Simulation summary

- intermetallic Sc2RhPtGa4 (Amm2): DFT-r2SCAN ⟨q_Bader⟩(Sc) 1.61 e, ⟨q_Bader⟩(Rh) -1.37 e, ⟨q_Bader⟩(Pt) -1.71 e, ⟨q_Bader⟩(Ga) -0.04 e
- Zr2CuP (zirconium copper phosphide) (Amm2): DFT-r2SCAN ⟨q_Bader⟩(Zr) 1.39 e, ⟨q_Bader⟩(Cu) -1.10 e, ⟨q_Bader⟩(P) -1.68 e
- zirconium molybdate (P-3m1): r²SCAN+rVV10 ⟨q_Bader⟩(Zr) 2.79 e, ⟨q_Bader⟩(Mo) 2.77 e, ⟨q_Bader⟩(O) -1.04 e
- intermetallic TbCuAl (P-62m): DFT-r2SCAN ⟨q_Bader⟩(Tb) 1.42 e, ⟨q_Bader⟩(Cu) -1.71 e, ⟨q_Bader⟩(Al) 0.29 e
- GdPdSbO6 (P312): DFT-r2SCAN ⟨q_Bader⟩(Gd) 2.29 e, ⟨q_Bader⟩(Pd) 1.53 e, ⟨q_Bader⟩(Sb) 3.04 e, ⟨q_Bader⟩(O) -1.14 e
- Sr3GaN3 (P63/m): DFT-r2SCAN ⟨q_Bader⟩(Sr) 1.44 e, ⟨q_Bader⟩(Ga) 1.09 e, ⟨q_Bader⟩(N) -1.80 e
- NbRu3P2 (niobium ruthenium phosphide) (Pmc21): DFT-r2SCAN ⟨q_Bader⟩(Nb) 1.39 e, ⟨q_Bader⟩(Ru) -0.13 e, ⟨q_Bader⟩(P) -0.50 e
- Rb2Ag2ZrTeS3 (P1): r²SCAN+rVV10 ⟨q_Bader⟩(Rb) 0.82 e, ⟨q_Bader⟩(Ag) 0.22 e, ⟨q_Bader⟩(Zr) 1.90 e, ⟨q_Bader⟩(Te) -0.83 e, ⟨q_Bader⟩(S) -1.05 e